Computed values

Q: What does DFT-HSE06 give for TiSn6O8 in I-4?
A: The calculated band gap is 2.60 eV.

Q: What does DFT-HSE06 give for Sr6Cr2Ge3MoO18 in No. 164?
A: The calculated band gap is 2.22 eV.

Q: What does DFT-HSE06 give for Li2NbF6 in No. 162?
A: The calculated band gap is 2.12 eV.

Q: What does HSE06 with spin-orbit coupling give for MgGe2Te3 in No. 164?
A: The calculated band gap is 0.50 eV.

Q: What does DD-RSH-CAM with spin-orbit coupling give for CsAlTe2 in No. 122?
A: The calculated band gap is 3.40 eV.

Q: What does DFT-HSE06 give for portlandite Ca(OH)2?
A: The calculated band gap is 6.05 eV.

Task: estimate the DD-r2SCANH with spin-orbit coupling result for Sr2AlNbO6 in Fm-3m.
Answer: calculated band gap 5.56 eV

Task: estimate the DFT-r2SCAN result for Nd2Sc2SnSiO in C2/m (remark: 4f levels left out).
Answer: calculated band gap 0.00 eV

Q: What does HSE06+D3 give for (NH4)8(ClO4)(IO4)7 in C2?
A: The calculated band gap is 4.10 eV.

Task: estimate the DFT-r2SCAN result for SrSn in No. 63.
Answer: calculated band gap 0.00 eV

Task: estimate the r2SCAN+U result for Mg4Mo3O12 in No. 62.
Answer: calculated band gap 1.24 eV

Task: estimate the r2SCAN+rVV10 result for RbLuO2 in No. 194.
Answer: calculated band gap 4.01 eV

Task: estimate the DFT-HSE06 result for Li6W2Te3Se4 in C2.
Answer: calculated band gap 1.08 eV

Task: estimate the DFT-HSE06 result for CsCuBeTe2 in No. 57.
Answer: calculated band gap 2.38 eV

Task: estimate the DFT-HSE06 result for BiSc4IrSb4I30 in No. 1.
Answer: calculated band gap 2.57 eV

Q: What does DD-r2SCANH with spin-orbit coupling give for Zn2InNbN4 in No. 121?
A: The calculated band gap is 3.29 eV.

Q: What does DFT-HSE06 give for Li3Zn4NbSe4S4 in No. 81?
A: The calculated band gap is 2.14 eV.

Task: estimate the DFT-r2SCAN result for ScGeS in P4/nmm.
Answer: calculated band gap 0.00 eV

Q: What does DFT-HSE06 give for CaSiAs2 in No. 122?
A: The calculated band gap is 1.54 eV.

Q: What does DFT-HSE06 give for CsTlP2S6 in No. 59?
A: The calculated band gap is 2.86 eV.

Task: estimate the r2SCAN+rVV10 result for MnW6ReSe16 in No. 38.
Answer: calculated band gap 0.00 eV

Task: estimate the DFT-HSE06 result for SrCaCdF6 in P-3m1.
Answer: calculated band gap 6.01 eV

In the lab, Al2Te3 (phase not stated) shows a band gap of 2.5 eV.
Q: What does DD-RSH-CAM with spin-orbit coupling give for Al2Te3 in No. 9?
A: The calculated band gap is 2.22 eV.

Task: estimate the r2SCANh result for La6Cu7GaO14 in No. 148.
Answer: calculated band gap 3.29 eV